First-principles data

[r²SCAN+rVV10] C6H4N2Se [P21/c]: main component V_zz of the EFG tensor at Se = -64.1 ×10²¹ V/m², Se quadrupolar asymmetry parameter η_Q = 0.70
[r²SCAN+rVV10] Ba2AgZrSe5 [Cmc21]: V/N = 28 Å3/atom
[r²SCAN with spin–orbit coupling] KLaPdO3 [C2/m]: SOC-induced valence-band spin splitting = 0.00 meV, valence-band spin-splitting strength α_v = 0.00 eV Å, spin splitting Δ_CB = 0.00 meV, CB spin-splitting coefficient α = 0.00 eV Å
[r2SCAN] Ta2V2Mo3 [C2/m]: bulk modulus B = 227 GPa
[r2SCAN] SrCuAlS3 [P21/m]: occupation n_3d per Cu atom = 9.8, centre of gravity of the occupied Cu 3d states with respect to the top of the valence band = -2.37 eV, occupation n_3p per Al atom = 1.7, occupation n_3p per S atom = 5.0, centre of gravity of the occupied S 3p states with respect to the top of the valence band = -3.76 eV
[r2SCAN] PtZn2Ga8 [C2/m]: real part of the dielectric function at 633 nm = -14, imaginary part of the dielectric constant at a wavelength of 633 nm = 34
[r²SCAN+U] Rb2NaCeBr6 [P21/c]: electron effective mass m_n* (density of states) = 23 m_0, effective density of states at the conduction band edge at 300 K = 2.8e+21 cm⁻³, CB1–CB2 separation within the CBM spin channel = 0.00 eV, opposite-spin CB edge relative to the overall CB minimum = 0.87 eV, hole density-of-states effective mass = 22 m_0, effective density of states in the valence band at 300 K = 2.7e+21 cm⁻³
[r2SCAN] LaSc2Zr [R3m]: lightness (L*) = 83, CIELAB red-green coordinate a* = 1, yellowness (b*) = -1, colour coordinate C* (CIELAB) = 2
[r2SCAN] La12Si6Bi [Im-3]: ⟨q_Bader⟩(La) = 0.94 e, ⟨q_Bader⟩(Si) = -1.51 e, ⟨q_Bader⟩(Bi) = -1.87 e
[HSE06] RbCuAsSe3 [P21/m]: computed E_g = 0.0 eV
[HSE06] CaAgBr4 [P21/c]: computed E_g = 1.2 eV
[r2SCAN] AcSnF7 [P21]: electron effective mass m_e* at 11° to [10−1] = 0.65 m_0, electron effective mass along b = 0.74 m_0, electron effective mass m_e* at 6° to [101] = 0.80 m_0
[r2SCAN] ScCuSn2 [Cmcm]: occupation n_3d per Sc atom = 1.9, occupied Sc 3d band center relative to the Fermi level = -1.75 eV, occupation n_3d per Cu atom = 9.7, occupied Cu 3d band center relative to the Fermi level = -3.80 eV, occupation n_5s per Sn atom = 1.5, occupied Sn 5s band center relative to the Fermi level = -7.87 eV
[r2SCAN] NiRu5Al6 [Immm] (remark: metallic, and in good metals electrons carry most of the heat): B/G = 1.86, longitudinal sound velocity v_L = 6.87 km s⁻¹, transverse elastic wave velocity v_t = 3.85 km s⁻¹, Debye-averaged speed of sound = 4.28 km s⁻¹, Debye temperature = 541 K, minimum lattice thermal conductivity κ_min = 1.5 W m-1 K-1
[r²SCAN+rVV10] 1T-SiTe2 [P-3m1]: lightness (L*) = 66, CIELAB red-green coordinate a* = 8, yellowness (b*) = -1, colour coordinate C* (CIELAB) = 8
[r²SCAN+rVV10] LiTl2IrCl6 [P-3m1]: E_f = -1.3 eV per atom